compound & method & remark & result \\
\hline
Pm-3m ZrRu(100) on I-42d CuAlTe2(001) & r2SCAN+rVV10 with HSE06 band edges & this method failed a lab check: a barrier's change between two metals on one substrate & Ec − EF at the interface 1.38 eV; EF − Ev at the interface 0.73 eV \\
a-HfO1.22N0.52 on ML MoS2 & r2SCAN & a learned potential made the glass; this method failed its lab check & gate dielectric density 9.632 g/cm^3; insulator's high-frequency relative permittivity ε∞ 5.165 \\
Ga0.3125Al0.6875Sb/Ga0.75In0.25Sb heterojunction on GaSb(001) & HSE06 + SOC & - & ΔEc (Ga0.75In0.25Sb relative to Ga0.3125Al0.6875Sb) -0.561 eV; ΔEv (Ga0.3125Al0.6875Sb relative to Ga0.75In0.25Sb) -0.375 eV; calculated energy gap of Ga0.3125Al0.6875Sb 1.335 eV; calculated energy gap of Ga0.75In0.25Sb 0.400 eV \\
hexagonal Ti(0001)/wurtz-stannite Cu2HgSiSe4(010) interface & r2SCAN+rVV10 & this method failed a lab check: work of separation & W_sep 2.87 J m⁻² \\
I-42d CdSnAs2(110) on P-4m2 CdZnTe2(112) [zincblende (110)], fit 2 & r2SCAN+rVV10 with dielectric-dependent hybrid r2SCAN band edges & not checked against measurements & ΔEv (CdSnAs2 relative to CdZnTe2) 0.26 eV; ΔEc (CdSnAs2 relative to CdZnTe2) -1.36 eV \\
RhSi/Si(110) Schottky contact, with interfacial Mg & r2SCAN & - & energy per unit interface area 0.97 J m⁻² \\
Cd0.5Mg0.5Se0.0625Te0.9375/CdTe heterojunction on CdTe(001) & HSE06 + SOC & - & ΔEc (CdTe relative to Cd0.5Mg0.5Se0.0625Te0.9375) -0.380 eV; ΔEv (Cd0.5Mg0.5Se0.0625Te0.9375 relative to CdTe) -0.322 eV; calculated energy gap of Cd0.5Mg0.5Se0.0625Te0.9375 1.969 eV; calculated energy gap of CdTe 1.266 eV \\
TaCr2/6H-SiC(0001) Schottky contact & r2SCAN with HSE06 band edges & this method failed its lab check & Ec − EF at the interface 0.94 eV; EF − Ev at the interface 1.97 eV \\
PdAs2/β-Ga2O3(100) Schottky contact & r2SCAN with HSE06 band edges & this method failed its lab check & Ec − EF at the interface 1.06 eV; EF − Ev at the interface 3.12 eV \\
GaP0.875As0.125/Ga0.5Al0.5As heterojunction on GaAs(001) & HSE06 + SOC & - & ΔEc (Ga0.5Al0.5As relative to GaP0.875As0.125) 0.286 eV; ΔEv (GaP0.875As0.125 relative to Ga0.5Al0.5As) 0.056 eV; calculated energy gap of GaP0.875As0.125 1.615 eV; calculated energy gap of Ga0.5Al0.5As 1.956 eV \\
cubic Ge(110)/orthorhombic V2MoO8(010) interface & r2SCAN+rVV10 & - & closest atomic contact across the interface 1.83 angstrom; interface dipole Δ -1.96 eV \\
monolayer GeS on Cu(100) & r2SCAN+rVV10 & - & unrelaxed separation energy per unit area 1.240 J m⁻²; vertical separation dz at the interface 2.214 angstrom; contact work function 4.661 eV; VL shift on addition of the two-dimensional layer -0.380 eV \\
Cd(0001) on CaO(110) (rock salt structure) & r2SCAN+rVV10 with HSE06 band edges & - & Ec − EF at the interface 1.95 eV \\
PbGe0.5Hf0.5O3/YScO3 heterojunction on PbGe0.5Hf0.5O3(001) & a dielectric-dependent hybrid + SOC & this method failed a lab check: barrier for electrons & ΔEc (YScO3 relative to PbGe0.5Hf0.5O3) 2.531 eV \\
orthorhombic BaZnF4(110)/trigonal Cs2PtC2(10-10) & r2SCAN+rVV10 with HSE06 band edges & - & ΔEv (BaZnF4 relative to Cs2PtC2) -4.37 eV; ΔEc (BaZnF4 relative to Cs2PtC2) 1.29 eV \\
hexagonal Si3N4(10-10)/tetragonal AlGaAs2(100) [zincblende (110)] interface & r2SCAN+rVV10 & - & W_sep 1.79 J m⁻²; closest atomic contact across the interface 1.85 angstrom; interface dipole Δ 1.79 eV \\